Simulation summary

compound & space group & functional & result \\
\hline
Al2WO6 & P-31m & r2SCAN & electronic contribution to the dielectric constant from r2SCAN 4.83 \\
hexagonal RaSn3 & #194 & phonons alone in r2SCAN, at 300 K & r2SCAN electron mean free path at 300 K 4.1 nm \\